Crystal, Space group, Case, Method, Remark, E − E(Ibam) [meV/atom]
CTe2, Ibam, started as C2/c, LDA, doubtful: it includes the strain energy of another functional's geometry, 5.180